According to r2SCAN, a random alloy of AgGa0.733Rh0.267O2 in R-3m has a ΔH_f of -1.2 eV per atom.

At the r2SCAN+rVV10 with HSE06 band edges level, a missing phosphorus atom in Sr2ZnP2 in Cmc21 (site 4a at 0 0.44 0.8) (remark: further charges may be stable) shows a PL FWHM (300 K, electron capture, initial charge +2) of 0.29 eV.